DFT results

Compound & Space group & Case & Functional & Remark & Result \\
\hline
Ba₂O₆ReTl & P2₁/c & - & DFT (r2SCAN) & - & rigidity modulus 24 GPa; Young's modulus 64 GPa \\
Fe₃O₈RhZn₂ & Cm & - & r2SCAN+U & - & rigidity modulus 65 GPa; Young's modulus 176 GPa \\
Au₆Co₅MnO₁₂ & C2/m & (0001) face & DFT (r2SCAN) & - & surface energy γ 0.85 J/m^2 \\
La₂Os₃Rh & P6₃/mmc & - & DFT (r2SCAN) & - & enthalpy of formation -0.24 eV per atom \\
BaS₄Sn₂Sr & Pc & - & hybrid DFT (HSE06) & - & theoretical minimum direct band gap 2.30 eV; theoretical E_g^SOC 2.09 eV \\
Fe₃NiZr₂ & P1 & - & DFT (r2SCAN) & the magnetic order is undecided & total magnetic moment per atom 0.92 Bohr magnetons per atom \\
AlC₃NSi₃ & Pmn2₁ & - & DFT (r2SCAN) & - & enthalpy of formation -0.61 eV per atom \\
TlGa26SbAs26 & F-43m & - & DFT (PBEsol) & - & rigidity modulus 41 GPa; Young's modulus 103 GPa \\